First-principles data

Task: estimate the DFT-r2SCAN result for As3 La1 Rh4 (No. 123).
Answer: resistivity–mean free path product along the worst axis 22.8 ×10⁻¹⁶ Ω m²

Q: What does DFT-r2SCAN give for Ni1 Ti2 Zn1 (No. 123)?
A: The resistivity–mean free path product along the worst axis is 70.7 ×10⁻¹⁶ Ω m².

Q: What does DFT-r2SCAN give for Fe1 Hf1 Mn1 Ta1 (No. 99)?
A: The resistivity–mean free path product along the worst axis is 33.9 ×10⁻¹⁶ Ω m².

Task: estimate the DFT-r2SCAN result for Cr1 Mn2 Se6 V1 (No. 146).
Answer: resistivity–mean free path product along the worst axis 60.4 ×10⁻¹⁶ Ω m² and current spin polarisation P 100 %

Task: estimate the DFT-r2SCAN result for Au1 Ca2 Pd2 (No. 15).
Answer: resistivity–mean free path product along the worst axis 26.8 ×10⁻¹⁶ Ω m²

Q: What does DFT-r2SCAN give for Cr1 Rh6 Ta1 (No. 123)?
A: The resistivity–mean free path product along the worst axis is 11.8 ×10⁻¹⁶ Ω m².

Task: estimate the r2SCAN+rVV10 result for Ba4 Br1 Pt2 (No. 166).
Answer: resistivity–mean free path product along the worst axis 135 ×10⁻¹⁶ Ω m²

Task: estimate the DFT-r2SCAN result for Cu5GaAl2 (I4/mmm).
Answer: resistivity–mean free path product along the worst axis 11.5 ×10⁻¹⁶ Ω m²

Q: What does DFT-r2SCAN give for Ag1 Ge2 La1 Mg1 (No. 119)?
A: The resistivity–mean free path product along the worst axis is 24.1 ×10⁻¹⁶ Ω m².

Task: estimate the DFT-r2SCAN result for Cu3 Ga16 Sc4 (No. 123).
Answer: resistivity–mean free path product along the worst axis 22.8 ×10⁻¹⁶ Ω m²

Task: estimate the DFT-r2SCAN result for Ni1 Ru4 Y5 (No. 123).
Answer: resistivity–mean free path product along the worst axis 13.1 ×10⁻¹⁶ Ω m²

Q: What does DFT-r2SCAN give for Au1 Pd2 Sb1 (No. 123)?
A: The resistivity–mean free path product along the worst axis is 13.0 ×10⁻¹⁶ Ω m².